Computed values

NH2 adsorbed on Ru(0001) precovered with 1.9 acac per nm², 1.59 nm² cell, acac: acetylacetonate; r²SCAN+rVV10//rev-vdW-DF2 (remark: the same calculation in rev-vdW-DF2 missed its lab check on clean surfaces; the clean surface's cell may differ in width); change in adsorption energy relative to the clean surface (positive = weaker binding) 0.03 eV
N2H4 adsorbed on Ir(111) precovered with 3.1 acac per nm², 1.61 nm² cell, acac: acetylacetonate; rev-vdW-DF2 (remark: this method missed its lab check on clean surfaces; the layer rearranges into a higher form than its reference, and a lower one may exist; the layer has a lower arrangement that the search missed; the search may have missed a lower arrangement of the layer; the clean surface's cell may differ in width); change in adsorption energy relative to the clean surface (positive = weaker binding) 0.12 eV
AlH(CH3)2 adsorbed on Al/Ni-terminated NiAl(110) precovered with 8.5 CO per nm², 0.94 nm² cell; rev-vdW-DF2 (remark: this method missed its lab check on clean surfaces; it binds differently on the clean surface); change in adsorption energy relative to the clean surface (positive = weaker binding) 0.89 eV
HI on Br-precovered Mo(110) (6.2 Br/nm²), periodic surface cell of 1.12 square nanometres; r²SCAN+rVV10//rev-vdW-DF2 (remark: the same calculation in rev-vdW-DF2 missed its lab check on clean surfaces; an adsorbed state may be short-lived); change in adsorption energy relative to the clean surface (positive = weaker binding) 0.32 eV
atomic I adsorbed on Ni/Si-terminated NiSi(111) precovered with 1.9 (Cp) per nm², periodic surface cell of 1.54 square nanometres; r²SCAN+rVV10//rev-vdW-DF2 (remark: the same calculation in rev-vdW-DF2 missed its lab check on clean surfaces; the clean surface's cell may differ in width); change in adsorption energy relative to the clean surface (positive = weaker binding) -0.17 eV
O₂ on Cl-precovered Rh(111) (4.0 Cl/nm²), periodic surface cell of 1.01 square nanometres; rev-vdW-DF2 (remark: this method missed its lab check on clean surfaces; an adsorbed state may be short-lived); change in adsorption energy relative to the clean surface (positive = weaker binding) 0.14 eV